Computed values

## reaction Al(Me-amd)(CH3)2* → Al(CH3)2* + Me-amd* on Ru(10-11), Me-amd: N,N'-dimethylacetamidinate
rev-vdW-DF2 results
remark: this method missed its lab check
E_a from the adsorbed reactant: 0.40 eV
apparent activation energy relative to the gas-phase reactant: -2.71 eV

## HCOOH(a) → COOH(a) + H(a) on the Mo(110) surface with a preadsorbed chlorine density of 8.9 atoms/nm², 1.12 nm² cell
optB88-vdW//rev-vdW-DF2 results
remark: the same calculation in rev-vdW-DF2 missed its lab check on clean surfaces' barriers; the layer rearranges into a higher form than its reference, and a lower one may exist
E_a from the adsorbed reactant: 1.36 eV
reverse barrier referenced to the products adsorbed separately: 1.01 eV
apparent activation energy relative to the gas-phase reactant: 1.04 eV

## SiI₃CH₃* → CH₃* + SiI₃* on Si-terminated tetragonal MoSi₂(112)
rev-vdW-DF2 results
remark: this method missed its lab check; the surface itself rearranges; only an estimate, as no saddle converged; further bonds break past the saddle
E_a from the adsorbed reactant: 0.24 eV
apparent activation energy relative to the gas-phase reactant: -0.54 eV

## hfac ligand loss on Rh(111) (AlH(hfac)* → AlH* + hfac*), hfac: hexafluoroacetylacetonate
optB88-vdW//rev-vdW-DF2 results
remark: the same calculation in rev-vdW-DF2 missed its lab check; only an estimate, as no saddle converged
E_a from the adsorbed reactant: 1.72 eV

## the reaction cyclo[CCCHCHCHCH]* → CCHCHCHCHC* on Si-terminated Mo3Si(110)
rev-vdW-DF2 results
remark: this method missed its lab check
E_a from the adsorbed reactant: 1.45 eV

## Ir(111): Ir(CH₃NC(CH₃)NCH₂)(CO)₂* -> Ir(CO)₂* + CH₃NC(CH₃)NCH₂*
r2SCAN+rVV10//rev-vdW-DF2 results
remark: the same calculation in rev-vdW-DF2 missed its lab check
E_a from the adsorbed reactant: 0.29 eV

## the reaction MoO(NH)(OH)* → MoO(OH)N* + H* on Mo/N-terminated β-Mo2N(001)
RPBE//rev-vdW-DF2 results
E_a from the adsorbed reactant: 0.91 eV

## dissociation of adsorbed PtF₃ into adsorbed PtF₂ and an adsorbed F atom on Si-terminated PtSi(011) (axes b < a < c)
RPBE//rev-vdW-DF2 results
remark: the top lies below the separated reactants or products
E_a from the adsorbed reactant: -0.02 eV

## Cl abstraction from SiCl₃OC(CH₃)(CHC(CH₃)(O))* by the Ru/Si-terminated CsCl-type RuSi(110) surface to give SiCl₂OC(CH₃)(CHC(CH₃)(O))* and Cl*
r2SCAN+rVV10//rev-vdW-DF2 results
remark: the same calculation in rev-vdW-DF2 missed its lab check; a lower, chelated state may have been missed
E_a from the adsorbed reactant: 0.72 eV

## reaction Ni(cyclo[CCHCHCHCH])(CH2CHCH2)* → Ni(CH2CHCH2)* + cyclo[CCHCHCHCH]* on Ni/Si-terminated NiSi(111)
rev-vdW-DF2 results
remark: this method missed its lab check; the barrier may be far too high, as the path may not begin at the reactant's lowest pose; DFT didn't follow the whole path
E_a from the adsorbed reactant: 0.44 eV

## loss of one N atom from adsorbed NCH₂CHN to the Al/Ni-terminated NiAl(110) surface, leaving CH₂CHN* and N*
r2SCAN+rVV10//rev-vdW-DF2 results
remark: the same calculation in rev-vdW-DF2 missed its lab check
E_a from the adsorbed reactant: 1.47 eV

## breakdown of Co(CH₂CCH₂)(CO) already adsorbed on cobalt (0001) into Co(CH₂CCH₂)* and CO*
RPBE//rev-vdW-DF2 results
E_a from the adsorbed reactant: 0.33 eV